According to r²SCAN+rVV10, a neutral cadmium vacancy in Cd2 O1 Rb2 Se2 (C2/m, #12) (periodic cell with 28 atoms) (remark: doubtful: the moment doesn't fit the electron count, so bands are partly filled on this k-mesh) has a net spin moment of the cell of 1.326 μB and a largest spin moment on one atom of 0.780 μB. According to r²SCAN+rVV10, germanium replacing aluminum in Al1 O3 Y1 (Pnma, #62) (sublattice concentration 1/8) has a net spin moment of the cell of 1 μB and a largest spin moment on one atom of 0.308 μB. According to DFT-PBEsol, phosphorus replacing magnesium in Mg1 Te1 (F-43m, #216) (sublattice concentration 1/16) has a net spin moment of the cell of 1 μB and a largest spin moment on one atom of 0.433 μB. According to PBEsol+U, a neutral manganese vacancy in Hf1 Mn1 O4 (P2/c, #13) (periodic cell with 24 atoms) (remark: not the ground state; doubtful: the moment doesn't fit the electron count, so bands are partly filled on this k-mesh) has a net spin moment of the cell of 7.32 μB and a largest spin moment on one atom of 3.003 μB. At the HLE17 level, Zn substituting for Si (site 2 of 2) in SiO2 (Ibam) (1 in 12) shows a net spin moment of the cell of 1.992 μB and a largest spin moment on one atom of 0.647 μB. According to DFT-PBEsol, a neutral arsenic vacancy (site 2 of 7) in As7 Ga3 In4 (P1, #1) (periodic cell with 28 atoms) (remark: doubtful) has a net spin moment of the cell of 0.301 μB and a largest spin moment on one atom of 0.037 μB. At the MS2 level, vanadium replacing tellurium (site 3 of 3) in monoclinic As<sub>2</sub>Te<sub>3</sub> (sublattice concentration 1/18) (remark: doubtful: the moment doesn't fit the electron count, so bands are partly filled on this k-mesh) shows a net spin moment of the cell of 2 μB and a largest spin moment on one atom of 2.087 μB. According to SCAN+rVV10, the neutral oxygen self-interstitial in uraninite (UO<sub>2</sub>) (periodic cell with 24 atoms) has a net spin moment of the cell of 14 μB and a largest spin moment on one atom of 1.935 μB. At the r²SCAN+rVV10 level, a neutral Ca-on-La antisite in CaLa2CoO6 (R-3) (30-atom cell) shows a net spin moment of the cell of 4 μB. According to r²SCAN+D3(BJ)-ATM, a neutral F interstitial in K4H2ClBr (P2/m) (32-atom cell) has a net spin moment of the cell of 1 μB. According to GAM, Al substituting for Ni in BaTiNiP2 (I-4m2) (1 in 5) (remark: doubtful) has a net spin moment of the cell of 0.476 μB and a largest spin moment on one atom of 0.053 μB. According to Hartree-Fock, Hg7 Mn1 S8 (P-4m2, #115) (large pair separation) has a net spin moment of the cell of 10 μB and a largest spin moment on one atom of 4.706 μB.